DFT results

With PBEsol, we obtain for half-Heusler TiCoSb in F-43m an atomic volume of 16.4 A^3/atom.